Simulation summary

gaseous Co(acac)(CO) (name: (acetylacetonato)(carbonyl)cobalt) was studied in binary-encounter-Bethe (BEB) theory on Hartree-Fock orbitals with an ωB97M-V threshold (remark: not checked against measurements), where its peak total electron-impact ionization cross section equals 18.9 Å² and its electron energy at the peak of the ionization cross section equals 94 eV.

Within binary-encounter-Bethe (BEB) theory on Hartree-Fock orbitals with an ωB97M-V threshold, gaseous Sn(OH)(iPr-amd) (name: (N,N'-diisopropylacetamidinato)(hydroxo)tin) (remark: this method missed its lab check) is found to have a peak total electron-impact ionization cross section of 29.3 Å².

gaseous TiCp2 (name: bis(cyclopentadienyl)titanium) was studied in binary-encounter-Bethe (BEB) theory on G0W0 levels//ωB97X-D3(BJ) (remark: not checked against measurements), where its peak total electron-impact ionization cross section equals 29.2 Å² and its electron energy at the peak of the ionization cross section equals 71 eV.

gaseous SnCl2(NEt2) (name: dichloro(diethylamido)tin) was studied in binary-encounter-Bethe (BEB) theory on G0W0 levels//ωB97X-D3(BJ) (remark: this method missed its lab check), where its peak total electron-impact ionization cross section equals 25.4 Å².

gaseous InCl3(NCMe) (name: (acetonitrile)trichloroindium) was studied in binary-encounter-Bethe (BEB) theory on Hartree-Fock orbitals with an ωB97M-V threshold (remark: this method missed its lab check), where its peak total electron-impact ionization cross section equals 18.9 Å².

Within binary-encounter-Bethe (BEB) theory on G0W0 levels//ωB97X-D3(BJ), gaseous FeH(CO)3 (name: tricarbonylhydridoiron) (remark: not checked against measurements) is found to have a peak total electron-impact ionization cross section of 13.7 Å² and an electron energy at the peak of the ionization cross section of 96 eV.

Within binary-encounter-Bethe (BEB) theory on Hartree-Fock orbitals with an ωB97M-V threshold, gaseous SbH2(NiPr2) (name: (diisopropylamido)dihydridoantimony) (remark: this method missed its lab check) is found to have a peak total electron-impact ionization cross section of 23.4 Å².

gaseous SiHFClBr (name: bromochlorofluorosilane) was studied in binary-encounter-Bethe (BEB) theory on G0W0 levels//ωB97X-D3(BJ) (remark: this method missed its lab check), where its peak total electron-impact ionization cross section equals 11.1 Å².

Within binary-encounter-Bethe (BEB) theory on G0W0 levels//ωB97X-D3(BJ), gaseous Ta(O)Me3 (name: trimethyloxotantalum) (remark: not checked against measurements) is found to have a peak total electron-impact ionization cross section of 16.4 Å² and an electron energy at the peak of the ionization cross section of 74 eV.

Within binary-encounter-Bethe (BEB) theory on G0W0 levels//ωB97X-D3(BJ), gaseous SiF (name: fluorosilylidyne radical) (remark: this method missed its lab check) is found to have a peak total electron-impact ionization cross section of 4.66 Å².

gaseous Sn(OH)4 (name: tetrahydroxotin) was studied in binary-encounter-Bethe (BEB) theory on Hartree-Fock orbitals with an ωB97M-V threshold (remark: this method missed its lab check), where its peak total electron-impact ionization cross section equals 9.73 Å².

gaseous BClBr2 (name: dibromochloroborane) was studied in binary-encounter-Bethe (BEB) theory on G0W0 levels//ωB97X-D3(BJ) (remark: this method missed its lab check), where its peak total electron-impact ionization cross section equals 13.3 Å².

Within binary-encounter-Bethe (BEB) theory on G0W0 levels//ωB97X-D3(BJ), gaseous AlH(NEtMe2) (name: (ethyldimethylamine)hydridoaluminium) (remark: this method missed its lab check) is found to have a peak total electron-impact ionization cross section of 18.9 Å².

Within binary-encounter-Bethe (BEB) theory on G0W0 levels//ωB97X-D3(BJ), gaseous BMe3(NCMe) (name: (acetonitrile)trimethylboron) (remark: this method missed its lab check) is found to have a peak total electron-impact ionization cross section of 19.4 Å².

gaseous SnHCl (name: chlorohydridotin) was studied in binary-encounter-Bethe (BEB) theory on G0W0 levels//ωB97X-D3(BJ) (remark: this method missed its lab check), where its peak total electron-impact ionization cross section equals 8.69 Å².

Within binary-encounter-Bethe (BEB) theory on G0W0 levels//ωB97X-D3(BJ), gaseous SeH(SiH3) (name: hydrido(silyl)selenium) (remark: this method missed its lab check) is found to have a peak total electron-impact ionization cross section of 9.58 Å².